Simulation summary

[rev-vdW-DF2] solid Fe2(acac)3(hfac)2, molecular crystal, space group P-1, 2 formula units per primitive cell, an ordered model of a disordered crystal: mean Fe-O bond length = 2.049 Å, shortest intermolecular H-H contact = 2.09 Å, shortest intermolecular F-H contact = 2.41 Å, shortest intermolecular O-H contact = 2.48 Å, shortest intermolecular Fe-F contact = 3.73 Å